Calculated properties

Within r2SCAN, a Cd_Ag center (site 1 of 2) in Ag3 As1 Se4 (space group I-42m) (1 out of 12) is found to have a substitution energy of -0.7 eV. A Se_O center in hafnium oxide (space group P-3m1) (1 out of 18) was studied in LDA (remark: doubtful: it includes the strain energy of another functional's geometry), where its substitution energy equals 3.7 eV. Within r2SCAN, a Sn_In center in YScInN3 (yttrium scandium indium nitride) (space group Imm2) (1 out of 9) is found to have a substitution energy of 1.3 eV. A Pb_K center in potassium tetrafluoroaluminate (space group I-4m2) (1 out of 8) was studied in PBEsol+D3(BJ) (remark: doubtful: it includes the strain energy of another functional's geometry), where its substitution energy equals 5.0 eV. A Pb_Sr center in cubic perovskite strontium titanate (1 out of 7) was studied in PBE, where its substitution energy equals 4.3 eV. Within PET-OMat-S (machine-learned potential), a Si_Al center (next to 2 Al, 3 As and 3 P) in Al4 As5 In2 P1 (space group P3m1) (1 out of 12) is found to have a substitution energy of 1.0 eV. Within PBE, a vanadium dopant on a Sc site in B1 scandium nitride (1 out of 16) is found to have a substitution energy of 2.1 eV. Within PBE, a C_N center in TaMoN (tantalum molybdenum nitride) (space group P4/nmm) (1 out of 8) is found to have a substitution energy of 0.9 eV.